First-principles data

Calculations on Si: the Si(001) surface with 3 Al and 1 O added, structure 0a61dd with PBEsol yield an energy relative to the starting structure of -0.38 eV.